Computed values

Pt5InSn [P4/mmm]
functional: r²SCAN
average volume per atom: 17.5 Å3/atom

Ca3LaAu2 [No. 26]
functional: r²SCAN
average volume per atom: 30.2 Å3/atom

YMn3Ni2 [No. 65]
functional: r²SCAN
average volume per atom: 15.7 Å3/atom

Cs2CaNb6Cl18 [No. 148]
functional: r²SCAN+rVV10
average volume per atom: 24.3 Å3/atom

IrPtSn2 [No. 164]
functional: r²SCAN
average volume per atom: 19.9 Å3/atom

C12H13CuN3O6 [No. 2]
functional: r²SCAN+rVV10
average volume per atom: 9.3 Å3/atom

Ra4Mn3AmO12 [No. 166]
functional: r²SCAN+U
average volume per atom: 14.5 Å3/atom

FeCo3Ga2 [No. 123]
functional: r²SCAN
average volume per atom: 11.6 Å3/atom

Ba4Pt2Cl [No. 166]
functional: r²SCAN+rVV10
average volume per atom: 37.9 Å3/atom

Mo2NiPt8 [No. 12]
functional: r²SCAN
average volume per atom: 14.9 Å3/atom

BaNi2Rh [No. 59]
functional: r²SCAN
average volume per atom: 20.7 Å3/atom

C14H12InN5O8 [No. 41]
functional: r²SCAN+rVV10
average volume per atom: 10.4 Å3/atom